Computed values

We ran r²SCAN on the vanadyl molybdate(001) surface in P4/n and found that its IP is 6.5 eV.
When the Ba₄Ni₂O₁₂RuSc(112̄0) surface in R3m is calculated with r²SCAN+U, the IP is 5.4 eV.